{"formula": "La₂C₂As₄ClF", "sg": "No. 6", "case": "at a pressure of 2 GPa", "xc": "rMS-RPBEl", "cell volume per atom [A^3/atom]": 20.7}
{"formula": "Nb₂AlC MAX phase", "case": "[112̄0] axis strained uniaxially by +3.6%", "xc": "MS-PBEl", "average DOS within approximately ±0.2 eV of the Fermi level [states/eV per atom]": 0.392}